Simulation summary

Crystal; Space group; System; Functional; Calculated band gap [eV]
VWMo2Si8; Cmm2; (010) surface, 7.8 Å film; HISS+SOC; 0.0